Computed values

With r2SCAN+D3(BJ), we obtain for LaCaBaN₂ (space group P2/m) a mean nearest-neighbour (NN) distance of calcium for a coordination number of 3 of 2.446 Å and a mean nearest-neighbour (NN) distance of barium for a coordination number of 3 of 2.712 Å.